HSE06 ΔSCF on r²SCAN+rVV10 geometries gives an N atom (in C6H20Hf2N3O3; bonded to 2 C and Hf; one of 3 alike) of the adsorbed product of the step Hf-O-H* + Hf(NMe2)4 → Hf-O-Hf(NMe2)3* + HNMe2 (earlier: HfCl4 binds at O-H and loses Cl as HCl, then H2O replaces the grafted group's Cl with OH, releasing HCl (three times)) on (101)-oriented α-cristobalite SiO₂ with a single-silanol surface concentration of 4.9 × 10¹⁴ cm⁻² (adsorbate coverage of 0.61 per nm²) (remark: its lab check passed, but had no case like this; the product may have lower forms) a core-level N 1s binding energy (from the vacuum level of the adsorbate-free surface, calibrated to one measured line) of 402.94 eV. r²SCAN ΔSCF on r²SCAN+rVV10 geometries gives a surface N atom (bonded to H and 2 Si; 0.3 Å below the adsorbate-free surface's top heavy atom) beside reacted H2S (split into SH (on Si) and H (on N)) on bare β-Si₃N₄ (0001) surface (adsorbate coverage of 0.67 per nm²) (remark: its lab check passed, but had no case like this; the surface is metastable, as it has a lower form; other products may be lower) a core-level N 1s binding energy (from the vacuum level of the adsorbate-free surface, calibrated to one measured line) of 403.32 eV, a core-level N 1s binding-energy shift (relative to the substrate's own line) of 0.69 eV, an initial-state part of the N 1s shift (relative to the substrate's own line) of 0.19 eV and a final-state (screening) part of the N 1s shift (relative to the substrate's own line) of 0.50 eV.